| Formula | Symmetry | Case | Functional | Remark | Result |
|---|---|---|---|---|---|
| Ir4NiPd4 | Imm2 | - | HSE06 hybrid DFT | - | average volume per atom 13.9 Å³ per atom |
| H2Al2TeSeO10 | C2 | - | HSE06 hybrid DFT | - | formation energy -1.52 eV per atom |
| La3Ta2N6 | - | (101)-oriented slab, thickness ~12 Å, Sb replacing the outermost Ta atoms | DFT (PBEsol) | - | DOS within ~0.2 eV of E_F 0.321 states/eV per atom |
| BaCo3NiO8 | R-3m | Cu_Ni, 1/4 substitution | r2SCAN meta-GGA | doubtful | net spin magnetic moment per cell 7 μ_B |
| AgCu2TiS4 | I-42m | Br substituting for S, 1 in 16 | DFT (PBEsol) | - | DOS within ~0.4 eV of E_F 0.568 states/eV per atom |
| ordered GeS0.5Se0.5 | P3m1 | Bi_Se, 1/9 substitution | r2SCAN-L | - | DOS within ~0.4 eV of E_F 0.136 states/eV per atom |
| half-Heusler TiNiGe(110) surface | F-43m | film 9.9 angstroms in thickness | r2SCAN+rVV10 | - | surface formation energy 2.64 J/m^2 |
| NaCaCoH6 | F-43m | neutral V_Na, simulation box of 36 atoms | SCAN0 | doubtful | theoretical largest energy gap near the Fermi level 3.706 eV |
| SrIr2Ge2 | I4/mmm | Ag_Ir, 1/10 substitution | r2SCAN+SOC | - | DOS within ~0.4 eV of E_F 0.364 states/eV per atom |
| Al8PAs5Sb2 | Pm | - | r2SCAN meta-GGA | - | theoretical largest energy gap near the Fermi level 1.188 eV; theoretical energy separation between the highest filled and lowest empty states 1.188 eV |
| rock-salt TiN | Fm-3m | - | optB88-vdW | - | DOS within ~0.4 eV of E_F 0.425 states/eV per atom |
| Al10As8BiP | P-4 | - | PET-OMat-S+D3(BJ) (machine-learned potential) | - | shear modulus (VRH average) 38.92 GPa; Young's modulus (Voigt–Reuss–Hill average) 98.64 GPa; maximum phonon frequency at Γ (simulation cell) 402.2 1/cm; formation energy referenced to the I-4 phases of Al5As4Bi and Al5As4P 9.123 meV atom⁻¹; ν (Hill average) 0.267; longitudinal wave speed c_L in a polycrystal 5.566 km/s |
| Sc5Sb3S | P63/mcm | - | HSE06 hybrid DFT | - | C33 144.0 GPa; C44 49.39 GPa; ν (Hill average) 0.235 |
| Ta3NbV2C6 | P3m1 | neutral Va_C (site 1 of 6), supercell size: 48 atoms, reference: pure elements | DFT (PBEsol) | - | E_form 0.43 eV |
| GeSi2C3 | Cm | neutral Ge_C (site 1 of 3), supercell size: 54 atoms, reference: pure elements | r2SCAN+D3(BJ) | doubtful: the cell isn't fully relaxed | E_form 1.89 eV |
| Ga8P5As3 | P1 | neutral P-on-As antisite (site 2 of 3), 32-atom cell, from the pure elements | MS2 | doubtful: it includes the strain energy of another functional's geometry | E_form -0.19 eV |
| Cs2NaVO4(010) surface | P21/m | film 12.3 angstroms in thickness | HSE06 hybrid DFT | - | theoretical minimum direct band gap 4.979 eV |
| GaAlPAs(11-20) surface | P3m1 | film 5.9 angstroms in thickness | PET-OMat-S (machine-learned potential) | - | surface formation energy 0.67 J/m^2 |
| WPt | Amm2 | Co_Pt (next to 4 Pt and 8 W), 1/18 substitution | r2SCAN meta-GGA | - | DOS within ~0.4 eV of E_F 0.579 states/eV per atom |
| Fe7Co(100) surface | I4/mmm | film 5.9 angstroms in thickness | HSE06 hybrid DFT | doubtful: it includes the strain energy of another functional's geometry | surface formation energy 2.22 J/m^2 |
| Na4NiPtSe4 | Cm | - | DFT (PBEsol) | - | hole conductivity effective mass (directional harmonic mean) 1.874 m_e; shear modulus (VRH average) 14.32 GPa; Young's modulus (Voigt–Reuss–Hill average) 37.98 GPa; maximum phonon frequency at Γ (simulation cell) 273.6 1/cm; formation energy referenced to the Cmc21 phases of Na2PtSe2 and Na2NiSe2 6.427 meV atom⁻¹; ν (Hill average) 0.326 |
| SrCa2Zn2 | I4/mmm | (100) surface, 4.9 Å film | HSE06 hybrid DFT | - | theoretical band-gap energy 0.00 eV |
| Li2AgAsSe4 | I-42m | - | DFT (PBEsol) | - | theoretical density 4.524 g/cm^3; mean nearest-neighbour distance 2.422 angstrom; unit-cell edge length a 5.848 angstrom; cell length c 11.00 angstrom; average distance d_avg from Se to the 4 nearest atoms 2.487 angstrom |
| LaAg4Al2 | - | (100)-oriented slab, thickness: approx. 10 Å, indexing: ordered cell, substitution: Cu for outermost Ag | r2SCAN meta-GGA | doubtful | DOS within ~0.2 eV of E_F 0.467 states/eV per atom |
| full-Heusler MnCo2Ge | - | Pt_Ge, 1/8 substitution | r2SCAN meta-GGA | - | unit-cell edge length a 5.715 angstrom; mean distance between the dopant and its 8 nearest neighbours 2.515 angstrom; relative change in mean atomic volume 1.560 % |
| MgSe (magnesium selenide) | P42/mnm | P_Se, 1/16 substitution | optB88-vdW | - | net spin magnetic moment per cell 0.998 μ_B; maximum site-projected spin moment 0.299 μ_B |
| Cd2Zn3S3Se2 | Cm | neutral V_Cd (next to 1 S and 3 Se), simulation box of 30 atoms | r2SCAN+rVV10 | doubtful: the moment doesn't fit the electron count, so bands are partly filled on this k-mesh | net spin magnetic moment per cell 0.898 μ_B; maximum site-projected spin moment 0.115 μ_B |
| Zr4NiGa(100) surface | I422 | film 6.7 angstroms in thickness | HSE06 hybrid DFT | - | electron work function 3.15 eV |
| dirhodium trioxide(II) | - | (010)-oriented surface, film 5.2 angstroms in thickness | DFT (PBEsol) | - | surface formation energy 1.71 J/m^2 |
| La13Zn2 | P-1 | - | DFT (PBEsol) | - | DOS within ~0.4 eV of E_F 1.370 states/eV per atom |
| GaAlBAs3 | Pm | S_As (site 6 of 6), 1/24 substitution | HSE06 hybrid DFT | doubtful: it includes the strain energy of another functional's geometry | substitutional energy 1.20 eV |
| Pd3Ag | Pm-3m | - | DFT (PBEsol) | - | average volume per atom 15.0 Å³ per atom |